First-principles data

- Nd-doped m-HfO2 (P21/c), 6.25 cat% Nd, with 1.56% compensating O vacancies, epitaxially strained to the (001) plane of the polar phase at 0% biaxial strain, in its own lowest-energy orientation, single Hf30Nd2O63 SQS: DFT-PBEsol (remark: not checked against measurements) mean static permittivity (at fixed strain) 18.6, static permittivity normal to the film (at fixed strain, with its long axis along the film's normal and its twofold axis in the film's plane) 15.7, mean optical permittivity 4.95, lowest principal static permittivity (at fixed strain) 15.4, middle principal static permittivity (at fixed strain) 19.8, highest principal static permittivity (at fixed strain) 20.5
- reaction Si(SiH3)2(OH)-SiH3 + OH⁻ (Si-Si cleavage, aqueous, Si cluster model), 6 extra explicit H2O, [etchant] = 1 M, associative pathway: LC-ωPBE-D3(BJ)/SMD//B3LYP-D4 (remark: this method missed its lab check) Gibbs energy of the reactant complex relative to the separated reactants (25 °C) -17.3 kJ/mol, Gibbs energy of the first transition state relative to the separated reactants (Si-O forms and H transfer, 25 °C) 29.4 kJ/mol, Gibbs energy of the first intermediate relative to the separated reactants (adduct, 25 °C) 18.6 kJ/mol, Gibbs energy of the second transition state relative to the separated reactants (Si-Si breaks, 25 °C) 39.4 kJ/mol, Gibbs energy of the second intermediate relative to the separated reactants (with the bond broken and a new group on the center, 25 °C) 21.0 kJ/mol, Gibbs energy of the third transition state relative to the separated reactants (H transfer, 25 °C) 19.6 kJ/mol
- monoclinic HfO2, In-Ta pair (In_Hf–Ta_Hf), charge +1, spin 1/2, about C1 symmetry, nucleus: Ta with 7 O at 1.93 to 2.25 Å, part of the defect, 3.71 Å from the atom with the most spin: hybrid DFT (HSE06) (remark: transition-metal guests' couplings missed their lab check; the PAW potential made test molecules' isotropic parts too large; the isotropic part lacks core polarization; in a test radical the isotropic part was over 25% off the all-electron value) isotropic ¹⁸¹Ta hyperfine coupling a -2.25 MHz
- TiSi2 (space group Cmcm), free-standing 1.47 nm diameter [100] nanowire, 42 atoms per repeat, as Ti14Si28: DFT (r2SCAN) (remark: magnetic here, unlike the bulk, perhaps spuriously) mean change in bond length on relaxing from the ideal cut -0.7 %, largest distance between nuclei across the wire 13.8 Å
- hydroxylated α-cristobalite SiO2(101) (single silanols, 4.9 OH/nm²), reaction O-SiH2Me* + H2O → O-SiHMe(OH)* + H2 (co-reactant's ligand exchange; following O-H* + SiH3Me → O-SiH2Me* + H2; the grafted Si is bonded to one O of the surface), simulation cell of area 1.63 nm²: HSE06-D3(BJ)//r²SCAN+rVV10 calculated gap of the thin slab with its surface states (before the step) 7.32 eV, highest occupied level of the slab (before the step, relative to vacuum) -8.61 eV, lowest unoccupied level of the slab (before the step, relative to vacuum) -1.29 eV, calculated gap of the thin slab with its surface states (at the transition state) 5.96 eV, calculated gap of the thin slab with its surface states (after the step, with any gaseous product gone) 7.30 eV, highest occupied level of the slab (after the step, with any gaseous product gone, relative to vacuum) -8.54 eV
- oxidation of the Si-Si bond of SiF-Si by H2O2 with HF in water, at a corner of a ten-atom silicon cage capped with H as on a (111) face (cluster model), 1 mol dm⁻³ preassociated etchant, 3 further water molecules treated explicitly, oxidation in more than one elementary step: ωB97M-V/SMD//B3LYP-D4 (remark: this method missed its lab check) electronic energy of the reactant complex relative to the separated reactants -22.3 kJ/mol, electronic energy of the first transition state relative to the separated reactants (Si-O forms and H transfer) 22.2 kJ/mol, electronic energy of the second transition state relative to the separated reactants (Si-O forms, Si-Si breaks, O-O breaks and H transfer) 26.9 kJ/mol, electronic energy of the product complex relative to the separated reactants -532.5 kJ/mol
- MgO (space group Fm-3m), Cu on Mg's site, charge 0, spin 1/2, about D4h symmetry, nucleus: Cu with 6 O at 2.03 to 2.16 Å, part of the defect and with the most spin: PBEsol on HSE06 geometries (remark: not checked against measurements) quadrupole coupling eQVzz/h of ⁶³Cu -112 MHz
- Te-doped GaAlAs2 (P-4m2, 1.56% of As sites substituted, 3.4×10²⁰ cm⁻³), ordered alloy phase, periodic dopants in the neutral charge state, undoped r2SCAN lattice vectors, spin-orbit effects omitted: TASK on r²SCAN geometries (remark: the same calculation in HSE06 missed its lab check; the sampled k-points may miss some valleys) Fermi level above the valence band edge 2.345 eV, optical effective mass of the electrons 0.282 m_e, unscreened plasma energy 1.29 eV
- (2×1)-reconstructed Si(100) surface with each dimer capped by one OH and one H and all OH on the same side of the row, band of the bend of OH bonded to Si (the higher in wavenumber of 2 such; one mode per cell) at the reacting site before the step O-H* + O-MoO2Cl* → (O)2MoO2* + HCl (earlier: MoO2Cl2 binds at O-H and loses Cl as HCl), simulation cell of 1.2 nm²: rev-vdW-DF2 harmonic wavenumber 965 cm-1
- pristine GaN(10-10), recoil ejection of Ga from the surface, recoil of an Ga lying 0.26 Å below the topmost atom (3 Ga-N bonds to the surface) at 25° to the outward normal, random open azimuth, 0.99 nm² supercell at 0 K: r²SCAN molecular dynamics (remark: not checked against measurements; from the kinematics of one elastic head-on hit from behind, so not a sputtering threshold) minimum He ion energy to give the threshold recoil 50.6 eV, minimum Ne ion energy to give the threshold recoil 14.9 eV, minimum Ar ion energy to give the threshold recoil 11.2 eV, minimum Kr ion energy to give the threshold recoil 10.5 eV, minimum Xe ion energy to give the threshold recoil 11.5 eV, minimum electron energy to give the threshold recoil 263 keV
- rearrangement of adsorbed Ta(NH2)Br5 to adsorbed Ta(HBr)(NH)Br4 on the N-terminated (10-11) surface of ε-TaN: rev-vdW-DF2 (remark: this method missed its lab check; only an estimate, as no saddle converged; the top lies below the separated reactants or products) activation barrier from the adsorbed reactant 0.79 eV
- gas-phase ligand exchange Pt(MeCp)(CH3)3 + Al(C2H5)3 → Pt(C2H5)(MeCp)(CH3)2 + Al(C2H5)2(CH3): PBE0-D3(BJ)//ωB97X-D3(BJ) (remark: not checked against measurements) reaction enthalpy at 298 K -18.4 kJ/mol
- the reaction SiH3N(CH3)2* → SiH2N(CH3)2* + H* on Si-terminated tetragonal WSi2(112) precovered with 18.5 W per nm², 1.24 nm² cell: harmonic transition-state theory on optB88-vdW//rev-vdW-DF2 (remark: the same calculation in rev-vdW-DF2 missed its lab check on clean surfaces' barriers; a pose with a barely broken bond is lower; an adsorbed state may be short-lived; it may split as it lands; the saddle has no imaginary mode on a rigid slab; the layer is metastable; may be too fast, as any rise to the separated fragments isn't counted) log10 of the forward rate constant in s⁻¹ (200 °C) 11.7, log10 of the forward rate constant in s⁻¹ (300 °C) 12.0, log10 of the forward rate constant in s⁻¹ (400 °C) 12.1
- InGaZnO4, recoiling O atom, layered, Ga/Zn-ordered structure, axes b < a < c, bonded to 3 In and 1 Zn, 182-atom cell at 0 K, kicked about 3° off [010], 43° from pointing at a bonded neighbour, on a line that passes 0.2 Å from the O atom 3.3 Å ahead, one trajectory after a recoil of 14.3 eV: DFT (r2SCAN) (remark: not checked against measurements; may depend on the k-points and the cell's size) energy stored in the relaxed damage 6.12 eV
- clean Co(0001) surface, C atom (in CO; bonded to O, and to 3 Co of the surface) of the adsorbed product of the step Mo(CO)6 → Mo(CO)5* + CO*, surface coverage 1.19 nm⁻²: r²SCAN ΔSCF on r²SCAN+rVV10 geometries (remark: its lab check passed, but had no case like this; the product may have lower forms) core-level C 1s binding energy (from the Fermi level, calibrated to one measured line) 285.24 eV
- bare Nb(110), ordered monolayer of the thiol C8H18S (R-SH → RS* + ½ H2, R = octyl), 5.21 molecules per nm², 2 per cell: optB88-vdW on rev-vdW-DF2 geometries (remark: not checked against measurements) reaction energy per molecule (from the uncoated surface and the gas, negative if favourable) -3.35 eV